Computed values

bare, unpassivated (100) TiN, intact adsorbed Hf(NMe2)4, coverage 0.86 per nm²
functional: r2SCAN on r2SCAN+rVV10 geometries
Φ_(surface+adsorbate): 2.37 eV

clean Rh(111), intact adsorbed C2H4, coverage 1.01 per nm²
functional: r2SCAN on r2SCAN+rVV10 geometries
Φ_(surface+adsorbate): 4.68 eV